[r2SCAN] a-InGaZnO4 obtained at a quenching rate of 3 K ps⁻¹, O atom (neighbours Zn at 1.98 Å (which has 4 O), In at 2.03 Å (4 O), In at 2.13 Å (6 O); 2.42 Å from the defect) at an O vacancy (charge +2; the missing O was bonded to 1 In, 1 Ga and 2 Zn; nearest metals Zn at 2.1 Å, Zn at 2.3 Å, In at 2.5 Å, Zn at 3.0 Å and Ga at 3.1 Å) (remark: not checked against measurements; a learned potential made the glass; includes a lasting rearrangement of the glass; without the cell's charged background, about 0.2 eV higher per unit of positive charge; with the core hole its sign may differ): initial-state O 1s binding-energy shift (relative to its element's mean in the defect-free film) = 0.67 eV, initial-state O 1s binding-energy shift (relative to the same atom without the defect) = 1.15 eV
[harmonic transition-state theory on optB88-vdW//rev-vdW-DF2] *CH2CCC → *CHCCC + *H over Ru(0001) (remark: the same calculation in rev-vdW-DF2 missed its lab check on barriers): log10 of the forward rate constant in s⁻¹ (200 °C) = 7.1, log10 of the forward rate constant in s⁻¹ (300 °C) = 8.2, log10 of the forward rate constant in s⁻¹ (400 °C) = 9.0, log10 of the backward rate constant in s⁻¹ (300 °C, per site at unit coverages) = 6.7
[rev-vdW-DF2] β-Si3N4(0001) with 6.0 NH2/nm² and 6.0 NH/nm², band of the C-H stretch of CH3 bonded to O (mixed with the antisymmetric C-H stretch of CH3 bonded to O; one mode per cell) at the reacting site after the step N-H* + Hf(OMe)4 → N-Hf(OMe)3* + MeOH, simulation cell of 1.5 nm² (remark: such values missed their lab check in r2SCAN+rVV10; the product may have lower forms): harmonic wavenumber = 2895 cm-1
[r2SCAN] As-substituted Si3Ge (P-4m2, 12.5% of the Ge sublattice, dopant concentration 1.5×10²¹ cm⁻³), chemically ordered alloy, periodic neutral impurities, r2SCAN lattice of the undoped host, spin-orbit coupling neglected (remark: not checked against measurements): Fermi level above the conduction band edge (undoped host with as many electrons in rigid bands) = 0.539 eV, density of states at the Fermi level (undoped host with as many electrons in rigid bands) = 7e+21 per eV per cm³